Computed values

Compound  Space group  System  Functional  Remark  Result
Mn2Ge  P63/mmc  -  r2SCAN  -  lattice constant a 4.243 Å; lattice constant c 5.277 Å
As<sub>2</sub>MgNi<sub>4</sub>(001) surface  P4<sub>2</sub>/mnm  thickness t = 9.1 Å  OFR2  -  work function 4.60 eV
PtSn<sub>2</sub>Ti<sub>6</sub>  P-62m  -  r2SCAN  -  density 7.327 g/cm³; mean distance to the nearest neighbour 2.717 Å; lattice constant a 7.551 Å; lattice constant c 3.303 Å; mean distance from Sn to its 9 nearest neighbours 2.852 Å
Cs2MgCl4  I4/mmm  (100) surface, 5.1 Å film  PBEsol  -  surface energy 0.17 J/m²
FrLiPo  P4/nmm  neutral Fr vacancy, 24-atom supercell, elemental reference states  PBEsol  -  defect formation energy 2.28 eV
Ag<sub>5</sub>Pt<sub>2</sub>  C2/m  -  MACE-MPA-0 (machine-learned potential)  -  volume 17.1 Å³ per atom
CSi<sub>8</sub>Sn(11-20) surface  R3m  thickness t = 3.8 Å  r2SCAN  -  calculated smallest direct gap 0.797 eV
GdLiO<sub>2</sub>(100) surface  Pnma  thickness t = 11.3 Å  PBEsol  -  calculated band gap 2.98 eV
S<sub>3</sub>SeTaW  Cm  -  HSE06+D3(BJ)  -  density of states within about 0.2 eV of the Fermi level 0.331 states/eV per atom
Cu<sub>2</sub>O<sub>3</sub>(010) surface  Fdd2  thickness t = 8.9 Å  r2SCAN  -  surface energy 1.37 J/m²
GaPd<sub>2</sub>Sr<sub>2</sub>  Immm  -  LDA  -  energy of formation -0.73 eV per atom
Rb4CaCdSn2  #12  -  PET-OMAD-S (machine-learned potential)  -  energy of formation -0.16 eV per atom
Ag<sub>3</sub>InLa<sub>2</sub>Zn<sub>4</sub>  P-4m2  neutral Ag vacancy (4-fold site), 30-atom supercell, elemental reference states  HSE06  doubtful: it includes the strain energy of another functional's geometry  defect formation energy 1.04 eV
Au<sub>2</sub>Ni<sub>6</sub>Pb<sub>11</sub>Sn  Pm  -  r2SCAN  -  mean distance from Sn to its 4 nearest neighbours 2.704 Å; mean distance from Pb to its 4 nearest neighbours 2.814 Å
Zr2WMoS8  Pmm2  P substituting for S (next to 2 Mo and 1 Zr), 1 in 16  HSE06+D3(BJ)  -  substitution energy 1.77 eV
CoCr<sub>2</sub>(001) surface  I4/mmm  thickness t = 11.1 Å  optB88-vdW  -  density of states within about 0.2 eV of the Fermi level 1.093 states/eV per atom